DFT results

Ir (iridium) / GFN1-xTB (tight binding) / incompressibility 211 GPa; vs lab value: bulk modulus = 371 GPa (polycrystal, 298 K)